First-principles data

| crystal | symmetry | functional | bulk modulus B_0 [GPa] | observed |
|---|---|---|---|---|
| rhombohedral Na9Fe4Mo5O24(PO4) | R3m, rhombohedral | r2SCAN+U | 73 | - |
| tetragonal AuInSe2 | P42/m, tetragonal | r2SCAN | 11 | - |
| BeB2C2 | Pmmn | r2SCAN+rVV10 | 204 | - |
| trigonal Mo2C | P-31m, trigonal | r2SCAN | 311 | Mo2C (phase not stated): bulk modulus 307 GPa |
| GeO | P21/c | r2SCAN+rVV10 | 26 | - |
| MgB4ON4 | P3m1 | r2SCAN | 318 | - |
| orthorhombic SrPbHf2O6 | Pmn21, orthorhombic | r2SCAN | 153 | - |
| orthorhombic WO2Cl2 | Pmc21, orthorhombic | r2SCAN+U+rVV10 | 34 | - |